Simulation summary

| crystal | case | functional | remark | result |
|---|---|---|---|---|
| (-111)-oriented monoclinic HfO2 after surface hydroxylation (2.3 × 10¹⁴ terminal and 2.3 × 10¹⁴ bridging OH groups/cm²) | C atom (in C4H12N2Sb; bonded to 3 H and N; 1.2 Å above the adsorbate-free surface's top heavy atom) of the adsorbed product of the step O-H* + Sb(NMe2)3 → O-Sb(NMe2)2* + HNMe2, coverage 0.76 × 10¹⁴ cm⁻² | r²SCAN ΔSCF on r²SCAN+rVV10 geometries | not checked against measurements; the product may have lower forms; less sure, as electrons probably drifted into a level that the hole pulls down | core-level C 1s binding-energy shift (relative to C bonded to 3 H and N in gaseous Sb(NMe2)3) -0.49 eV; final-state (screening) part of the C 1s shift (relative to C bonded to 3 H and N in gaseous Sb(NMe2)3) -1.16 eV |
| a-SiO2 terminated by OSi(CH3)3 (2.1 nm⁻²) and OH (2.1 nm⁻²) | C atom (in C3H6O2; bonded to 3 H and C) of reacted EtCOOH (turned into C4H9O2 (with CH3 from the slab, on Si)), coverage 0.69 × 10¹⁴ cm⁻² | PBEsol ΔSCF on r²SCAN+rVV10 geometries | not checked against measurements; one small patch, and a learned potential made the glass; the surface is metastable, as it has a lower form; other products may be lower | C 1s CLS vs. C bonded to 3 H and C in gas-phase propionic acid -1.26 eV |